Simulation summary

C$_2$H$_6$K$_3$O$_8$P in P$\bar{1}$ / r²SCAN+rVV10 / C$_{44}$ 10.0 GPa / C$_{55}$ 20.7 GPa / C$_{66}$ 7.0 GPa / C$_{14}$ 3.0 GPa / C$_{15}$ 3.2 GPa / C$_{16}$ 0.6 GPa
RbPdAsS$_4$ in I4/mcm / r²SCAN+rVV10 / number of electrons in occupied 4p states per Rb atom 6.0 / mean energy of the filled rubidium 4p states measured from the valence band edge -10.04 eV / number of electrons in occupied 4d states per Pd atom 8.9 / mean energy of the filled palladium 4d states measured from the valence band edge -2.03 eV / number of electrons in occupied 4s states per As atom 1.4 / mean energy of the filled arsenic 4s states measured from the valence band edge -12.88 eV
intermetallic Ti$_4$AgIn$_5$ in P4/mmm / r²SCAN / number of electrons in occupied 5p states per In atom 2.4 / centroid of the occupied In 5p PDOS (E$_F$ = 0) -3.25 eV
Ba3Ag4Ga2 in C2/m / r²SCAN / formation enthalpy -0.3 eV per atom
ordered Cs$_{1.5}$Rb$_{0.5}$KAs in No. 156 / r²SCAN+rVV10 / hull distance 3 meV atom⁻¹ / atomisation energy per atom 1.86 eV per atom / theoretical density 3.51 g/cm3
Ba3Ni7Al2 in R-3m / r²SCAN / average interband contribution to Im(ε) in the 800–2500 nm range 36
SrPtGe3 in I4mm / r²SCAN / unscreened Drude plasma energy 4.79 eV / minimum Drude plasma frequency over polarization directions 4.19 eV / energy of the lowest-lying plasmon 14.41 eV / fraction of incident sunlight absorbed by an opaque specimen 42 % / luminous transmittance of a 10 nm thick film 30 % / width of the hyperbolic region 0.00 eV
LiVFeSi (lithium vanadium iron silicide) in F$\bar{4}$3m / r²SCAN shifted to the HSE06 gap / n(0) 4.89 / optical dielectric constant 23.9 / n(589 nm) 7.27 / optical absorption edge at 1 μm⁻¹ (direct transitions only) 1.77 eV / calculated offset of the absorption onset above the band gap 0.59 eV / optical absorption edge at 10 μm⁻¹ (direct transitions only) 1.88 eV
CsFeCr$_2$O$_8$ (cesium iron chromium oxide) in P$\bar{3}$ / HSE / maximum absolute local magnetic moment on Fe (atomic-sphere integration) 4.04 Bohr magnetons
intermetallic CaNiPdGa$_2$ in I$\bar{4}$m2 / r²SCAN / interband part of Im ε(ω) at a photon energy of 3 eV 7.8 / interband part of Im ε(ω) at a photon energy of 5 eV 5.2
μ-Mo$_6$Fe$_7$ / r²SCAN / net magnetic moment μ 0.0 μB per atom
Tm2Ni2Sn in P4/mbm / r²SCAN / C$_{11}$ 154 GPa / C$_{12}$ 67.9 GPa / C$_{13}$ 82.0 GPa / C$_{33}$ 125 GPa / C$_{44}$ 50.6 GPa / C$_{66}$ 43.7 GPa
intermetallic Sc$_5$TaRu$_6$ in Cmmm / r²SCAN / wavelength of the reflectance dip 730 nm / R$_{min}$ at the reflectivity dip 37 %
intermetallic Fe$_3$NiAl$_4$ in P4/mmm / r²SCAN / average Bader volume of Fe 16.3 Å³ / average Bader volume of Ni 17.9 Å³ / average Bader volume of Al 8.5 Å³
LaSiB in P$\bar{6}$m2 / r²SCAN (remark: metallic, and in good metals electrons carry most of the heat) / Pugh ratio (K/G) 1.15 / longitudinal acoustic velocity 6.64 km s⁻¹ / S-wave velocity V$_S$ 4.21 km s⁻¹ / average sound velocity 4.64 km s⁻¹ / Θ$_D$ 532 K / minimal lattice thermal conductivity (k$_{min}$) 1.2 W m-1 K-1
intermetallic CaMgIn in P4/nmm / r²SCAN / average Bader volume of Ca 17.0 Å³ / average Bader volume of Mg 10.1 Å³ / average Bader volume of In 56.7 Å³